DFT results

r2SCAN run on body-centered cubic thallium(100) slab, Tl termination above Tl finished: Tl surface-atom displacement along the outward normal, referenced to the slab center = -0.22 Å
r²SCAN+U run on double perovskite Ca2FeOsO6 (space group P21/c), (010) surface, ending in half a plane of O over half a plane of O, Ca, O, FeOs, O, Ca, 2 O, 2 O and Ca finished: O surface-atom displacement along the outward normal, referenced to the slab center = -0.16 Å
r2SCAN run on Er2Rh3Si(01-12) slab (space group #166), half a plane of RhSi termination above Er finished: isotropic part of the surface stress tensor (positive for tension) = 2.4 N/m
r²SCAN with HSE06 band edges run on calcium thiocyanate (space group #15), interstitial H atom finished: ε(0/−1) − E_v = 2.45 eV, E_c − ε(0/−1) = 2.15 eV